Computed values

Compound; Space group; System; Functional; Remark; Result; observed
L12 ZnPt₃; Pm3̄m; (111) surface, 11.2 Å slab; GGA-PBEsol; -; WF 5.30 eV; -
GaIn₂Cu₃Se₆; P4̄m2; neutral vacant In site, simulation box of 24 atoms; GGA-PBEsol; doubtful; net magnetic moment of the simulation cell (spin only) 0.923 μ_B; -
Sc₂YN₃; Immm; (010) surface, 9.3 Å slab; RPBE; doubtful: it includes the strain energy of another functional's geometry; surface energy γ 0.83 J/m2; -
cubic InN; -; neutral Cu at an interstitial site, supercell of 32 atoms, under nitrogen-rich conditions; PBE+D3(BJ); doubtful: it includes the strain energy of another functional's geometry; formation enthalpy 2.56 eV; -
Al₉Fe₂Ba; P6/mmm; Ga replacing Fe, 1 out of 4; GGA-PBEsol; doubtful: it includes the strain energy of another functional's geometry; energy of substitution 1.62 eV; -
zinc-blende AlAs; F-43m; (110) surface, 4.1 Å film; HSE06@PBE; -; calculated minimum vertical band gap 2.843 eV; bulk AlAs (zincblende, F-43m): smallest direct gap 3.14 eV (300 K, transmission)
AlGaPt₁₀P₂; Pmmm; -; GGA-PBEsol; -; density of states N(E) averaged over approximately EF ± 0.4 eV 0.206 states/eV per atom; -
CoTiZrSi₂; I4̄m2; -; r2SCAN meta-GGA; -; "density of states N(E) averaged over approximately EF ± 0.4 eV 0.590 states/eV per atom; spin polarization around the Fermi energy 36.91 %; maximum spin magnetic moment on a single atom 1.191 μ_B"; -
Bi₂Sb₂SeTe₅; Pm; 2D slab, 1L; PBE+D3(BJ); -; energy of cleavage 0.43 J/m2; -
W4Ag; I4/mmm; -; MACE-MPA-0 (machine-learned potential); -; average volume per atom 16.4 Å³ per atom; -
Mo3Ge2Si4; C2/m; -; GGA-PBE; -; ΔEf -0.36 eV per atom; -
MgNaF₃; Pnma; (001) surface, 8.0 Å slab; DFT-LDA; doubtful: it includes the strain energy of another functional's geometry; surface energy γ 0.94 J/m2; -
InBr; Cmcm; Cd replacing In, 1 out of 12; GGA-PBEsol; -; "lattice constant a 4.560 Å; b 12.04 Å; cell parameter along the c axis 4.300 Å; mean distance between the dopant and its 9 nearest neighbours 3.286 Å; change in average atomic volume -2.962 %"; -
Sb₂S₂Te; Cm; -; PET-OMat-S+D3(BJ) (machine-learned potential); -; average volume per atom 26.1 Å³ per atom; -
Sn₂Si₃C₂Ge₃; R3m; (112̄0) surface, 7.4 Å slab; r2SCAN meta-GGA; doubtful: it includes the strain energy of another functional's geometry; surface energy γ 0.63 J/m2; -
ordered Si₀.₅Ge₀.₅O₂; F4̄3m; -; GGA-PBEsol; -; average volume per atom 18.9 Å³ per atom; -
V₂CoSe₄; C2/m; (010) surface, 5.0 Å slab; GGA-PBEsol; -; WF 4.99 eV; -
GaP; -; (110) slab, roughly 12 angstroms thick; HSE06@PBE; -; electron affinity 3.90 eV; -
zinc blende BP; F4̄3m; (110) surface, 6.4 Å slab; SCAN; -; ionization potential (IP) 6.03 eV; -
ZrO2; P42/nmc; Nb substituting for Zr, 1 in 8; DFT-LDA; doubtful; maximum spin magnetic moment on a single atom 0.411 μ_B; -
GeSi₂N₄; Cc; C replacing N (site 4 of 4), 1 out of 16; PW91; -; "net magnetic moment of the simulation cell (spin only) 1 μ_B; maximum spin magnetic moment on a single atom 0.504 μ_B"; -
TiN; -; (001) surface, 14.6 Å slab; GGA-PBE; -; WF 2.74 eV; TiN (Fm-3m): work function 4.7 eV
Ni2PAs; C2/m; (010) surface, 8.7 Å film; GGA-PBEsol; -; WF 4.86 eV; -
CrB-type NiB; -; (001) surface, 10.4 Å slab; PET-OMat-S (machine-learned potential); -; surface energy γ 2.42 J/m2; -
rock salt YSb; -; neutral Sb self-interstitial, supercell of 32 atoms, under yttrium-rich conditions; DFT-LDA; doubtful: it includes the strain energy of another functional's geometry; formation enthalpy 6.13 eV; -
AlIn₂NSb₂; I4̄m2; -; DFT-LDA; -; density of states N(E) averaged over approximately EF ± 0.2 eV 0.318 states/eV per atom; -
B2 ScAg; Pm-3m; (110) surface, 12.2 Å film; GGA-PBE; -; density of states N(E) averaged over approximately EF ± 0.2 eV 1.016 states/eV per atom; -
α-NaAlO2; R-3m; Si substituting for Al, under +1.2% of biaxial strain in the (0001) plane (on the ordered crystal's own axes), 1 in 7; DFT-LDA; -; "calculated maximum gap around the Fermi energy 3.942 eV; calculated E_LUMO − E_HOMO 0.000 eV"; -
NbAlBa₃O₇; I4mm; neutral Li at an interstitial site, 24-atom host supercell, chemical potentials taken from the elemental phases; SevenNet-0 (machine-learned potential); -; formation enthalpy -0.68 eV; -
CuAu-ordered In₀.₅Ga₀.₅Sb; P4̄m2; -; PET-MAD-S 1.6 (machine-learned potential); -; average volume per atom 31.9 Å³ per atom; -
LuLaO₃; P3m1; (112̄0) surface, 3.8 Å slab; PBE+D3; -; electron affinity 1.54 eV; -
GeSi2; P3m1; As substituting for Ge (next to 3 Ge and 1 Si), 1 in 12; MS2; -; "calculated maximum gap around the Fermi energy 0.683 eV; calculated E_LUMO − E_HOMO 0.000 eV"; -